PdSn$_3$/zinc sulfide (110) metal-semiconductor junction by r2SCAN → interface energy 0.81 J/m²
ZrZn$_2$/indium phosphide (110) metal-semiconductor junction by r2SCAN → interface energy 0.07 J/m²
dinickel germanide/O-terminated diamond (100) metal-semiconductor junction by r2SCAN → interface energy -0.50 J/m²
Cr3Si on InP(001) by r2SCAN → interface energy 1.14 J/m²